Simulation summary

rev-vdW-DF2 predicts that the reaction Ir(acac)3(g) + 11/6 (CH3)3CNH2(g) → Ir(s) + 6 CH3C(CH2)OH(g) + 5/6 CH3CCH(g) + 11/6 HCN(g) (acac: acetylacetonate) (remark: this method missed its lab check, putting depositions too far uphill) has a ZPE-uncorrected reaction energy (electronic energies only) of 7.94 eV, a reaction free energy at 200 °C with each gas at 1 bar of 2.42 eV, a reaction free energy at 300 °C with each gas at 1 bar of 1.38 eV and a reaction free energy at 400 °C with each gas at 1 bar of 0.35 eV.
hybrid DFT (HSE06) gives an interstitial O2 molecule in amorphous InGaZnO4 of low density (5.53 g/cm³) (at a site beside a void where it rests at charge 0 as a triplet O2 molecule, with O bonded to no metal, and O bonded to no metal, Fermi level at the conduction band minimum, against O2 gas) (remark: a learned potential made the glass; not checked against measurements, and a related check on crystals missed; without dispersion; one site in one model) a defect formation energy E^f[X^q] for q = 0 of 0.22 eV, a defect formation energy E^f[X^q] for q = -1 of 0.04 eV and a defect formation energy E^f[X^q] for q = -2 of 0.22 eV.
rev-vdW-DF2//r²SCAN+rVV10 predicts that the reaction Si2Cl6 → Si(SiCl3)Cl2* + Cl* at a full inhibitor layer of butanethiol (bound by BuSH → C4H9S* + ½ H2; 6.1 per nm²), less one molecule per cell, on Cu(111) (clean surface) (1.48 nm² cell) (remark: not checked against measurements) has an apparent barrier (transition state vs. separated reactants) of 1.08 eV, an Ea from the adsorbed state of 1.62 eV and an ETS(inhibited) − ETS(uninhibited), each at its best site of 0.82 eV.
DFT-PBEsol gives a 6-atom Mn cluster on the bare TiN(100) surface (lowest form found, unreacted with the surface) (remark: the same calculation in r2SCAN+rVV10 missed its lab check) an energy released per atom when isolated adatoms aggregate into the cluster (positive if exothermic) of 1.29 eV, a detachment energy of one atom to an isolated adatom of 1.36 eV, a binding energy per atom relative to free atoms (positive = bound) of 3.14 eV, an energy to split into supported clusters of 4 and 2 atoms of 1.73 eV and an energy to split into supported clusters of 3 and 3 atoms of 3.13 eV.
CCSD(T)//ωB97X-D3(BJ) gives Mo(CO)⁺ formation from gas-phase MoCl(CO) (e⁻ + MoCl(CO) → Mo(CO)⁺ + Cl + 2e⁻) (remark: not checked against measurements) a thermodynamic threshold (T = 0 K) of 11.10 eV.
ωB97M-V//r²SCAN+rVV10 predicts that the ligand transfer F* + HCOOH → HCOO* + HF, which hands HCOO to a top Hf atom (originally bonded to 5 F and 3 O) on HfO2(-111) (monoclinic, fluorinated surface, 18.3 F/nm²) (1.31 nm² cell) (remark: not checked against measurements; the product has a lower form; the starting site has a lower form; the surface is metastable, as it has a lower form) has a reaction energy from the separated reactants to the separated products of 0.40 eV and a desorption energy of the volatile product of 0.45 eV.
r²SCAN+rVV10 gives the reaction RuO4 → RuO3* + O* at a full inhibitor layer of butyl(dimethylamino)dimethylsilane (bound by SiMe2(nBu)(NMe2) → SiC8H20N* + ½ H2; 1.9 per nm²), less one molecule per cell, on Ru(0001) (clean surface) (1.57 nm² cell) (remark: an unconfirmed saddle) a shorter of the two reacting Ru-O distances at the TS of 2.04 Å and a longer reacting Ru-O distance at the transition state of 2.32 Å.
r²SCAN-D4//ωB97X-D3(BJ) predicts that gaseous MoCl2(PMe3)2⁻ (doublet, anion of: dichlorobis(trimethylphosphine)molybdenum) (remark: a ground state's spin is unsure) has an electronic energy of the quartet relative to the doublet of 0.06 eV.
LAK + defect scattering theory predicts that magnesium substituting for copper (Mg(Cu)) in CuAl2 (copper dialuminide) [I4/mcm] (remark: not checked against measurements) has an average residual resistivity per at.% over crystal directions, dilute limit of 2.12 μΩ cm per at.%.
ωB97M-V//r²SCAN+rVV10 predicts that the etch step (*NH)2(*O)SiF + H(g) → (*NH)(*O)SiHF + *NH• (H• breaking the Si-N back bond, from the Si side; NH in place of two of the site's O neighbours) on α-cristobalite SiO2(101) with 4.9 single silanols per nm² (1.63 nm² cell) (remark: r2SCAN+rVV10 missed its lab check on barriers; semilocal DFT tends to lower or remove radicals' barriers; the product is barely a minimum) has an Ea,rev of 0.02 eV.
r²SCAN+rVV10 predicts that the band of the Si-H stretch of SiH bonded to three Si (5 modes per cell) at the reacting site before the step Si-H* + MoCl5 → Si-MoCl4* + HCl on H/Si(100)-(2×1) at 1 ML coverage (one H on each dimerized Si) (1.2 nm² cell) (remark: not checked against measurements; this method's intensities are noisy on Si and Ge, and weak ones by twofold or more) has an infrared intensity per cell for polarization perpendicular to the surface of 86 km/mol.
r²SCAN+rVV10 gives monoclinic HfO2, space group P21/c, with Lu on 12.5% and Ta on 12.5% of cation sites (stress-free, one quasi-random Hf24Lu4Ta4O64 cell) an ECN of O of 3.4 and an average bond length of O of 2.122 Å.
DD-r²SCAN predicts that rhenium substituting for silicon (Re(Si)) in β-trisilicon tetranitride (net spin 2 μB at charge -5 and 1 μB at charge -6) (remark: an unsure charge correction; such barriers missed their lab check, and real ones can be far lower) has a classical barrier for electron capture at charge state -5 (configuration-coordinate diagram) of 0.00 eV and a Marcus electron-capture barrier, q = -5 of 0.00 eV.
ωB97M-V//ωB97X-D3(BJ) gives the gas-phase fragmentation of CHCl2I⁺ to H⁺ and neutral CCl2I (remark: not checked against measurements) a fragmentation energy at 0 K of 7.63 eV.
rev-vdW-DF2 predicts that an ordered monolayer of the sulfonic acid C8H18O3S (R-SO3H → RSO3* + H*, R = octyl, H* on a surface anion) on bare α-Al2O3(0001) slab (3.41 molecules per nm², 2 per cell) (remark: this kind of calculation missed its lab check) has a SAM thickness (uncoated surface's top atom to molecules' top atom, H atoms excluded) of 9.1 Å.
r²SCAN-D4//ωB97X-D3(BJ) predicts that the gas-phase reaction HfI4 + SiF(OH)(OSiH3)2 → Hf(OSiF(OSiH3)2)I3 + HI (second reactant: a molecular model of a silanol beside a fluoride; surface modeled: silica) (remark: not checked against measurements; another of the model's groups binds in the highest saddle, which may lie too low) has an activation enthalpy ΔH‡ at 298 K for the singlet pathway from isolated reactants of -1.1 kJ/mol.
PBE0-D3(BJ)//ωB97X-D3(BJ) gives the gas-phase dissociative electron attachment e⁻ + PCl2 → PCl + Cl⁻ (remark: not checked against measurements) a thermodynamic threshold (T = 0 K) of -0.15 eV.
rev-vdW-DF2 gives CH3OH adsorbed on Mo(110) (remark: this method missed its lab check on binding energies) a harmonic ΔG_ads at 200 °C, 10 Pa of 0.33 eV, a harmonic ΔG_ads at 300 °C, 10 Pa of 0.56 eV and a harmonic ΔG_ads at 400 °C, 10 Pa of 0.79 eV.
DFT-PBEsol predicts that Si on Ta's site paired with one Ta vacancy in Ta2Si [I4/mcm] (remark: the same calculation in r2SCAN missed its lab check on diffusion in compounds) has an effective energy of formation of the defect at 300 °C, stoichiometric crystal of 4.61 eV.
HSE06 on r²SCAN geometries gives the ISF lying in the (111) plane of InSb (indium monoantimonide) [F-43m] (remark: the cell has little or no gap) a −eΔφ across the fault, going toward the cation face (φ = electrostatic potential) of 0.001 eV.
r²SCAN-D4//PBE0-D3(BJ) gives the gas-phase reaction RuCpI(CO)2 → RuI(CO)2 + Cp (remark: not checked against measurements) a BDE_298 of 345.6 kJ/mol.
DFT (r2SCAN) gives RuAl (ruthenium monoaluminide) [Pm-3m] (in uniaxial strain normal to (111), lateral lattice held) (remark: run without spin, though a magnetic state lies lower at the highest stress; past the first instability in r2SCAN) a stiffness of the softest long-wavelength acoustic mode at a tensile strain of 18% of 12.7 GPa.
PBEsol on r²SCAN geometries gives silicon substituting for carbon (Si(C)) in TaC (tantalum(IV) carbide) [Fm-3m] (remark: not checked against measurements) a dissolution energy of Si with bulk Si and diamond as reference states of 3.81 eV.
r²SCAN+rVV10 with PBEsol's Born charges and ε∞ gives the Ruddlesden-Popper form of Ca3Zr2O7 ((001) film at 0% biaxial strain, space group Cmc21, the ideal Ruddlesden-Popper cell's axes a ≤ b, single domain at 0 K and fixed strain) (remark: not checked against measurements) a minimum principal static relative permittivity of 21.7, an intermediate principal static dielectric constant of 26.2 and a maximum static dielectric eigenvalue ε_max of 27.0.